First-principles data

- gaseous Sc(N(CH3)2)3: PBE0-D3(BJ) magnitude of the electric dipole moment, μ 0.01 D, E$_{HOMO}$ -5.62 eV, calculated ε$_{LUMO}$ − ε$_{HOMO}$ 4.54 eV, zero-point energy 638.2 kJ/mol, standard molar entropy S°_m(298 K) 514 J/(mol K)
- isolated Li⁰–Ti⁰ atom pair, lowest electronic state found, positive when Ti carries the partial positive charge: scalar-relativistic r²SCAN μ(R = 2.2 Å) -2.07 D